First-principles data

crystal & space group & theory & remark & alloy formation enthalpy from the R3 parent compounds GeSc$_{2}$TiO$_{6}$ and GeLu$_{2}$TiO$_{6}$ [meV per atom] \\
\hline
GeLuScTiO$_{6}$ & R3, No. 146 & HSEsol & doubtful: it includes the strain energy of another functional's geometry & -9.955 \\